Task: estimate the PBEsol result for Ag3Cu4Hf4Pd (space group I4mm).
Answer: longitudinal sound speed in the polycrystalline material 4.128 km/s, polycrystalline transverse sound velocity 1.848 km/s and elastic Debye temperature θ_D 245.6 K

Task: estimate the PBEsol result for AlNi2Pt3 (space group Cmmm).
Answer: longitudinal sound speed in the polycrystalline material 4.824 km/s, polycrystalline transverse sound velocity 2.426 km/s and elastic Debye temperature θ_D 342.6 K

Q: What does PBEsol give for AsS5Sc4Y2 (space group P1)?
A: The longitudinal sound speed in the polycrystalline material is 6.337 km/s, the polycrystalline transverse sound velocity is 3.560 km/s and the elastic Debye temperature θ_D is 444.3 K.

Q: What does MACE-MPA-0 (machine-learned potential) give for HfO8Sr6 (space group Fm-3m)?
A: The longitudinal sound speed in the polycrystalline material is 5.428 km/s, the polycrystalline transverse sound velocity is 3.217 km/s and the elastic Debye temperature θ_D is 407.0 K.

Q: What does PBEsol give for Ta3Mo3C4N2 (space group P2)?
A: The longitudinal sound speed in the polycrystalline material is 7.426 km/s, the polycrystalline transverse sound velocity is 4.372 km/s and the elastic Debye temperature θ_D is 658.4 K.

Q: What does PBEsol give for La4NiPd2Pt (space group Pmm2)?
A: The longitudinal sound speed in the polycrystalline material is 3.429 km/s, the polycrystalline transverse sound velocity is 1.535 km/s and the elastic Debye temperature θ_D is 179.2 K.

Q: What does PBEsol give for YScAl2O6 (space group Pmn21)?
A: The longitudinal sound speed in the polycrystalline material is 8.731 km/s, the polycrystalline transverse sound velocity is 4.954 km/s and the elastic Debye temperature θ_D is 768.3 K.

Task: estimate the N12 result for AuGaZr (space group F-43m).
Answer: longitudinal sound speed in the polycrystalline material 4.397 km/s, polycrystalline transverse sound velocity 2.231 km/s and elastic Debye temperature θ_D 273.8 K